First-principles data

formula; space group; case; functional; calculated band gap [eV]
Pt₂B; P4₁, tetragonal; without spin polarization; DFT (r2SCAN); 0.00